Calculated properties

At the r²SCAN+rVV10 level, C16H19BrO3S [P-1] shows a distance to the next valence band of 0.21 eV.
According to r²SCAN, TlNbO8P2 [P21/c] has a distance to the next valence band of 0.00 eV.
According to r²SCAN, Sc4O4Se3 [Amm2] has a distance to the next valence band of 0.44 eV.
According to r²SCAN+rVV10, C6H14N8O4 [P21/c] has a distance to the next valence band of 0.00 eV.
At the r²SCAN level, RuPS [P21] shows a distance to the next valence band of 0.00 eV.
According to r²SCAN, NpMg2AgO6 [R3] has a distance to the next valence band of 0.00 eV.
According to r²SCAN, silver tungsten oxide [Pnnm] has a distance to the next valence band of 0.00 eV.
At the r²SCAN level, neodymium triperchlorate [P63/m] shows a distance to the next valence band of 0.00 eV.
At the r²SCAN level, delafossite CuLaO2 shows a distance to the next valence band of 0.00 eV.
At the r²SCAN level, AgSrAsO4 [Cmcm] shows a distance to the next valence band of 0.00 eV.
At the r²SCAN+rVV10 level, TiAg3KS4 [P-43m] shows a distance to the next valence band of 0.00 eV.
At the r²SCAN level, magnesium hydrogen selenite [P21/c] shows a distance to the next valence band of 0.00 eV.
According to r²SCAN+rVV10, Ta2Ba2S7 [C2/m] has a distance to the next valence band of 0.19 eV.
According to r²SCAN, HfS2 [Fd-3m] has a distance to the next valence band of 0.00 eV.
According to r²SCAN+rVV10, Cs2Te2 [Pbam] has a distance to the next valence band of 0.06 eV.
According to r²SCAN, Ag2B2Se3S [C2] has a distance to the next valence band of 0.11 eV.
At the r²SCAN level, Ca4AsNSe [I4mm] shows a distance to the next valence band of 0.00 eV.
According to r²SCAN+rVV10, C8H18N8O4S2 [P21/c] has a distance to the next valence band of 0.00 eV.
According to r²SCAN, AlMg2SbO6 [R3] has a distance to the next valence band of 0.01 eV.
According to r²SCAN, Rh3RbS5 [C2/m] has a distance to the next valence band of 0.15 eV.
At the r²SCAN level, RaSbO2Br [Cmcm] shows a distance to the next valence band of 1.26 eV.
At the r²SCAN level, LiPaN2 [I41/amd] shows a distance to the next valence band of 0.00 eV.
According to r²SCAN+rVV10, Sr4Sb2S [Cmce] has a distance to the next valence band of 0.04 eV.
According to r²SCAN, Li7P3S11 [P-1] has a distance to the next valence band of 0.00 eV.